DFT results

wolframite-type MgWO₄ | r2SCAN | ΔE_f: -2.7 eV/atom; vs measured: formation enthalpy = -1515.9 kJ/mol (298.15 K, emf)
Li₂NiSnO₄ (space group No. 10) | HSE06 | ΔE_f: -1.8 eV/atom
ordered Hf₀.₂Ti₀.₈N (space group No. 87) | r2SCAN | ΔE_f: -1.9 eV/atom
Ba₂PdGe₃ (space group No. 69) | PBEsol | ΔE_f: -0.7 eV/atom
HfMn₄P₂ (space group No. 136) | r2SCAN | ΔE_f: -0.6 eV/atom
MgCd₁₅Zn₁₆Se₃₂ (space group No. 119) | HSEsol | ΔE_f: -0.8 eV/atom
La₈Cu₇VO₂₄ (space group No. 221) | r2SCAN+U | ΔE_f: -2.4 eV/atom
PdSi15B8P8 (space group C2) | r2SCAN | ΔE_f: -0.2 eV/atom
Eu2TiO4 (space group I4/mmm) | r2SCAN | ΔE_f: -3.4 eV/atom
BeIn₂Se₄ (space group No. 121) | r2SCAN | ΔE_f: -0.8 eV/atom
Co₆Ga₅Ge (space group No. 65) | r2SCAN | ΔE_f: -0.2 eV/atom
CaF₂ (space group No. 62) | r2SCAN | ΔE_f: -4.2 eV/atom; vs measured: CaF2 (fluorite, Fm-3m): formation enthalpy = -1228 kJ/mol, or -4.2425 eV/atom (298.15 K)
M-NdTaO₄ | r2SCAN | ΔE_f: -3.5 eV/atom
Sc₂BiTe (space group No. 187) | r2SCAN+rVV10 | ΔE_f: -1.1 eV/atom
Sr₁₆CdCo₇Te₈O₄₈ (space group No. 2) | r2SCAN+U | ΔE_f: -2.2 eV/atom
CuAl5 (space group P4/mmm) | r2SCAN | ΔE_f: -0.1 eV/atom